DFT results

| Compound | Space group | System | Method | Ionisation energy [eV] |
|---|---|---|---|---|
| Ba3Lu2O6 | I4/mmm | (001) face | DFT (PBEsol) | 4.18 |